DFT results

DFT (PBEsol) predicts that Ti3Al3C5 [#194] (-1% (0001) biaxial strain) has a density of states N(E) averaged over approximately E_F ± 0.4 eV of 0.128 states/eV per atom, a strain energy per atom of 3.936 meV atom⁻¹ and a mean in-plane stress σ_∥ (positive = tensile) of -5.490 GPa.
r2SCAN meta-GGA gives HfNb5N6 [C2/m] a density of states N(E) averaged over approximately E_F ± 0.4 eV of 0.344 states/eV per atom.
DFT-LDA gives NbMoReWS8 [#25] ((010) biaxial strain, ε_∥ = +2%, ε_⊥ = 0) a density of states N(E) averaged over approximately E_F ± 0.4 eV of 0.337 states/eV per atom, a strain energy per atom of 10.03 meV atom⁻¹ and a mean in-plane stress σ_∥ (positive = tensile) of 4.703 GPa.
PBE+D3(BJ) gives Mo2VReS8 [P-6m2] (-2% biaxial strain in the (0001) plane) a density of states N(E) averaged over approximately E_F ± 0.4 eV of 0.385 states/eV per atom, an electron spin polarization in an energy window around E_F of -3.43 %, a strain energy per atom of 7.623 meV atom⁻¹ and a mean in-plane stress σ_∥ (positive = tensile) of -3.967 GPa.
PBE+D3(BJ) predicts that Re2WMoTe8 [Pm] has a density of states N(E) averaged over approximately E_F ± 0.4 eV of 0.406 states/eV per atom.
DFT-LDA predicts that thiospinel CuTi2S4 [Fd-3m] (-1% biaxial strain in the (001) plane) (remark: doubtful) has a density of states N(E) averaged over approximately E_F ± 0.4 eV of 0.442 states/eV per atom.
DFT (PBE) predicts that HfTiSi2 [#26] has a density of states N(E) averaged over approximately E_F ± 0.4 eV of 0.348 states/eV per atom.
DFT (PBE) gives Hf3Nb3CN5 [#156] a density of states N(E) averaged over approximately E_F ± 0.4 eV of 0.369 states/eV per atom.
r2SCAN meta-GGA predicts that GeBiSbTe4 [#12] (-1% (010) biaxial strain) (remark: doubtful: the average over energy may be far from the value at the Fermi level itself, and can even change the other way) has a density of states N(E) averaged over approximately E_F ± 0.4 eV of 0.418 states/eV per atom.
WC gives titanium aluminium carbide 312 (Ti3AlC2) [#194] (+1.5% strain applied along the [0001] axis) a density of states N(E) averaged over approximately E_F ± 0.4 eV of 0.334 states/eV per atom, a strain energy per atom of 2.501 meV atom⁻¹ and a uniaxial normal stress (compression negative) of 4.157 GPa.
DFT (PBE) predicts that Co3Ni2Si10 [#12] (+2% strain applied along the [010] axis) has a density of states N(E) averaged over approximately E_F ± 0.4 eV of 0.228 states/eV per atom, a strain energy per atom of 3.232 meV atom⁻¹ and a uniaxial normal stress (compression negative) of 4.080 GPa.
PBE+D3(BJ) gives InBP2 [#146] a density of states N(E) averaged over approximately E_F ± 0.4 eV of 0.160 states/eV per atom.
DFT (PBE) predicts that IrPt7Si8 [Pm] (+3% biaxial strain in the (100) plane, other dimensions held) has a density of states N(E) averaged over approximately E_F ± 0.4 eV of 0.279 states/eV per atom, a strain energy per atom of 32.38 meV atom⁻¹ and a mean in-plane stress σ_∥ (positive = tensile) of 10.44 GPa.
DFT-LDA predicts that Hf3Ni2Si3 [Cmcm] (+1% biaxial strain in the (001) plane) has a density of states N(E) averaged over approximately E_F ± 0.4 eV of 0.477 states/eV per atom.
DFT-LDA gives RuNbN2 [#156] (pressure: 10 GPa) a density of states N(E) averaged over approximately E_F ± 0.4 eV of 0.599 states/eV per atom.
r2SCAN meta-GGA predicts that CoNi3Si8 [#47] (-1% (001) biaxial strain) has a density of states N(E) averaged over approximately E_F ± 0.4 eV of 0.143 states/eV per atom, a strain energy per atom of 2.867 meV atom⁻¹ and a mean in-plane stress σ_∥ (positive = tensile) of -3.784 GPa.
r2SCAN+rVV10 gives Ag2CdIn2S5 [#156] (remark: doubtful) a density of states N(E) averaged over approximately E_F ± 0.4 eV of 0.360 states/eV per atom.
LDA (VWN) gives VSe2 [P-3m1] (+2.25% biaxial strain in the (0001) plane) a density of states N(E) averaged over approximately E_F ± 0.4 eV of 0.724 states/eV per atom and a max. atomic spin moment m_s of 0.000 μB.
r2SCAN+SOC gives Ta7NbC2N2 [#6] (-3.6% (010) biaxial strain) a density of states N(E) averaged over approximately E_F ± 0.4 eV of 0.342 states/eV per atom.
DFT-LDA predicts that Zr4GeSi7 [C2] has a density of states N(E) averaged over approximately E_F ± 0.4 eV of 0.339 states/eV per atom.
rev-vdW-DF2 predicts that Ge2As2Te5 [P-3m1] (P-3m1 order with 0% unlike pairs) has a density of states N(E) averaged over approximately E_F ± 0.4 eV of 0.390 states/eV per atom and a configurational energy relative to the ordered P-3m1 structure containing 29% unlike pairs of 23.60 meV atom⁻¹.
LDA (VWN) predicts that Nb2CN [Fd-3m] has a density of states N(E) averaged over approximately E_F ± 0.4 eV of 0.367 states/eV per atom.
DFT (PBEsol) predicts that Ru4PdNi3Si4 [Pm] (-1% uniaxial strain along [010]) has a density of states N(E) averaged over approximately E_F ± 0.4 eV of 0.715 states/eV per atom, a strain energy per atom of 1.042 meV atom⁻¹ and a uniaxial normal stress (compression negative) of -2.627 GPa.
DFT (PBEsol) predicts that TaWMo4P6 [#25] ((010) biaxial strain, ε_∥ = +1.6%, ε_⊥ = 0) has a density of states N(E) averaged over approximately E_F ± 0.4 eV of 0.430 states/eV per atom, a strain energy per atom of 10.61 meV atom⁻¹ and a mean in-plane stress σ_∥ (positive = tensile) of 7.264 GPa.
DFT (PBEsol) predicts that NiSb3 [#204] has a density of states N(E) averaged over approximately E_F ± 0.4 eV of 0.493 states/eV per atom.
DFT-LDA gives VSn3S7Se [#156] a density of states N(E) averaged over approximately E_F ± 0.4 eV of 0.305 states/eV per atom, an electron spin polarization in an energy window around E_F of 68.33 % and a max. atomic spin moment m_s of 1.499 μB.
DFT (PBEsol) gives CdGeS2 [#140] (in the unit cell of CdSnS2) a density of states N(E) averaged over approximately E_F ± 0.4 eV of 0.321 states/eV per atom.
RPBE gives TaTi3Si8 [#25] a density of states N(E) averaged over approximately E_F ± 0.4 eV of 0.361 states/eV per atom.
rev-vdW-DF2 gives MoTiSe3Te [P21/m] (+1% uniaxial strain along [100], other dimensions held) a density of states N(E) averaged over approximately E_F ± 0.4 eV of 0.356 states/eV per atom, a strain energy per atom of 0.900 meV atom⁻¹ and a uniaxial normal stress (compression negative) of 1.340 GPa.
MS2 gives Pd4Se3S5 [#146] (+1.6% (0001) biaxial strain) a density of states N(E) averaged over approximately E_F ± 0.4 eV of 0.587 states/eV per atom.
DFT-LDA predicts that ZnAsS [#62] has a density of states N(E) averaged over approximately E_F ± 0.4 eV of 0.220 states/eV per atom.
r2SCAN meta-GGA gives divanadium hydride (V2H) [#141] a density of states N(E) averaged over approximately E_F ± 0.4 eV of 0.655 states/eV per atom.